First-principles data

MnFe$_{8}$Co$_{3}$Pd$_{4}$ (P4mm); PET-OMat-S (machine-learned potential); elastic stiffness c44 92.87 GPa; polycrystalline Poisson's ratio ν (Hill average) 0.358; polycrystalline longitudinal sound velocity 5.151 km/s; transverse acoustic velocity v$_{T}$ in polycrystalline form 2.424 km/s; Debye temperature from elastic wave velocities 348.7 K
Bi2RuScO6 (P4/mmm); MACE-MPA-0 (machine-learned potential); elastic stiffness c44 40.12 GPa; polycrystalline Poisson's ratio ν (Hill average) 0.346; polycrystalline longitudinal sound velocity 5.300 km/s; transverse acoustic velocity v$_{T}$ in polycrystalline form 2.574 km/s; Debye temperature from elastic wave velocities 364.9 K
CoCu$_{4}$ (P4$_{2}$/m); MACE-MPA-0 (machine-learned potential); elastic stiffness c44 85.00 GPa; polycrystalline Poisson's ratio ν (Hill average) 0.325; polycrystalline longitudinal sound velocity 4.871 km/s; transverse acoustic velocity v$_{T}$ in polycrystalline form 2.481 km/s; Debye temperature from elastic wave velocities 363.4 K
Y$_{2}$MnPt$_{3}$Si$_{4}$ (P$\bar{4}$m2); SevenNet-0 (machine-learned potential); elastic stiffness c44 31.89 GPa; polycrystalline Poisson's ratio ν (Hill average) 0.400; polycrystalline longitudinal sound velocity 4.282 km/s; transverse acoustic velocity v$_{T}$ in polycrystalline form 1.749 km/s; Debye temperature from elastic wave velocities 229.1 K
Rb$_{2}$Cd$_{2}$SbBi (P4mm); PET-MAD-S 1.6 (machine-learned potential); elastic stiffness c44 9.77 GPa; polycrystalline Poisson's ratio ν (Hill average) 0.255; polycrystalline longitudinal sound velocity 2.495 km/s; transverse acoustic velocity v$_{T}$ in polycrystalline form 1.430 km/s; Debye temperature from elastic wave velocities 144.3 K
YHfSb (P4/nmm); PET-MAD-S 1.6 (machine-learned potential); elastic stiffness c44 37.88 GPa; polycrystalline Poisson's ratio ν (Hill average) 0.293; polycrystalline longitudinal sound velocity 3.839 km/s; transverse acoustic velocity v$_{T}$ in polycrystalline form 2.077 km/s; Debye temperature from elastic wave velocities 235.6 K
BaCdPt (P4/nmm); PBEsol; elastic stiffness c44 24.60 GPa; polycrystalline Poisson's ratio ν (Hill average) 0.334; polycrystalline longitudinal sound velocity 2.823 km/s; transverse acoustic velocity v$_{T}$ in polycrystalline form 1.408 km/s; Debye temperature from elastic wave velocities 158.5 K
Sn6SSeTe4 (P-3m1); MACE-MPA-0 (machine-learned potential); elastic stiffness c44 32.69 GPa; polycrystalline Poisson's ratio ν (Hill average) 0.288; polycrystalline longitudinal sound velocity 3.358 km/s; transverse acoustic velocity v$_{T}$ in polycrystalline form 1.831 km/s; Debye temperature from elastic wave velocities 194.7 K